Computed values

HISS gives interstitial H near the interface of SiO2 on Si(001) (0.6 Å into the amorphous SiO2 from interface 1, bonded to 2 Si at charge +1, bonded to 1 Si at charge -1) (remark: one site in one model; a metastable level in HSE06; its rebonding leaves an atom further out short of a bond; its depth differs with its charge; the same calculation in HSE06 missed its lab check) an ε(+1/0) − E_VBM, Si of 1.13 eV.
TASK predicts that a complex of one oxygen vacancy and 2 hydrogen atoms near the interface of Si4O5N2 on Si(001) (0.6 Å on the silicon side of interface no. 2) (remark: one site in one model; one charge is only metastable; a nearby site is lower; a lower state of another sort isn't counted; the same calculation in HSE06 missed its lab check) has an ε(+2/0) − E_VBM, Si of -0.53 eV and an ε(+1/0) − E_VBM, Si of -1.35 eV.
HSE06 predicts that Ni on Si's site near the interface of pseudomorphic Si0.75Ge0.25 on Si(001) (1.9 Å on the Si side of interface 1, site bonded to 4 Si atoms) (remark: one site in one model; one charge is only metastable) has an ε(+1/0) − E_VBM, Si of 0.10 eV and a CTL (+1/0) depth below the Si CBM of 1.03 eV.
TASK gives interstitial H near the HfO2/Si(001) interface (0.8 Å into the amorphous HfO2 from interface 2, the lower (001) face of Si against HfO2, bonded to 1 O at charge +1, bonded to 2 Hf at charge -1) (remark: one site in one model; one charge is only metastable; its rebonding leaves an atom further out short of a bond; the same calculation in HSE06 missed its lab check) an ε(+1/0) − E_VBM, Si of 1.80 eV.
HSE06 gives interstitial oxygen near the interfaces of a HfO2/SiO2 bilayer dielectric on Si(001) (0.9 Å into the amorphous HfO2 from interface 2, the first interface of SiO2 with HfO2, bonded to 1 Hf + 1 O + 1 Si at charge 0, bonded to 1 Hf + 2 Si at charge -2) (remark: one site in one model; one charge is only metastable; includes a wider rearrangement of the stack; the defect moves or rebonds away from this site; not converged with the cell's size; its depth differs with its charge; this method missed its lab check) an ε(-1/-2) − E_VBM, Si of -1.65 eV, a CTL (-1/-2) depth below the Si CBM of 2.77 eV, a (-1/-2) charge transition level above the a-SiO2 VBM of 1.86 eV, a conduction band minimum of amorphous SiO2 minus the (-1/-2) charge transition level of 5.62 eV, a (-1/-2) charge transition level above the a-HfO2 VBM of 1.55 eV and a conduction band minimum of amorphous HfO2 minus the (-1/-2) charge transition level of 4.01 eV.
r2SCAN gives interstitial H near the Si3N4/Si(111) interface (5.4 Å inside a-Si3N4 from interface 1, coordinated by 1 N (q = +1) or 1 Si (q = -1)) (remark: one site in one model; its depth differs with its charge; the same calculation in HSE06 missed its lab check) an ε(+1/-1) − E_VBM, Si of 0.64 eV.
HSE06 predicts that a Si vacancy near the interface of Si2N2O on Si(001) (3.5 Å into the Si from interface 1, at a site bonded to 4 Si) (remark: one site in one model; one charge is only metastable; a nearby site is lower; a lower state of another sort isn't counted; a broken-symmetry spin state; this method missed its lab check) has an ε(+2/+1) − E_VBM, Si of -0.28 eV, a CTL (+2/+1) depth below the Si CBM of 1.41 eV, a (+2/+1) charge transition level above the a-Si2N2O VBM of 1.21 eV and a conduction band minimum of amorphous Si2N2O minus the (+2/+1) charge transition level of 3.80 eV.
HSE06 predicts that interstitial H near the interface of pseudomorphic Ge on Si(001) (6.8 Å into the Si from interface 1, bonded to 2 Si at charge +1, bonded to 1 Si at charge -1) (remark: one site in one model; one charge is only metastable; this method missed its lab check) has an ε(+1/-1) − E_VBM, Si of 0.77 eV, a CTL (+1/-1) depth below the Si CBM of 0.35 eV, an ε(0/-1) − E_VBM, Ge of -0.35 eV, a CTL (0/-1) depth below the Ge CBM of 0.79 eV, an ε(0/-1) − E_VBM, Si of 0.61 eV and a CTL (0/-1) depth below the Si CBM of 0.51 eV.
HISS gives near-interface V_O in a ZrO2/SiO2/Si(001) heterostructure (4.7 Å deep in a-ZrO2, measured from interface 3, the 2nd SiO2/ZrO2 interface, 3-fold Zr-coordinated site) (remark: one site in one model; one charge is only metastable; the glass itself may hold the carrier; the defect moves or rebonds away from this site; not converged with the cell's size; a lower structure may be missing; the same calculation in HSE06 missed its lab check) an ε(+2/-1) − E_VBM, Si of 1.56 eV.
HISS gives near-interface V_O in a Hf0.5Zr0.5O2/SiO2/Si(001) heterostructure (d = 0.1 Å into a-Hf0.5Zr0.5O2 from the first SiO2/Hf0.5Zr0.5O2 interface (interface 2)) (remark: one site in one model; the defect moves or rebonds away from this site; includes a wider rearrangement of the stack; a lower structure may be missing; the same calculation in HSE06 missed its lab check) an ε(+2/0) − E_VBM, Si of 1.39 eV.
HSE06 gives a V_O–Cl complex near the Si(001)/Al2O3 interface (located 0.2 Å into the amorphous Al2O3 film from interface 1, the upper (001) silicon surface) (remark: one site in one model; one charge is only metastable; this method missed its lab check) an ε(+1/0) − E_VBM, Si of 1.29 eV.